* Al2Ga4P3Sb3 in Cm: DFT-LDA calculated band gap 0.20 eV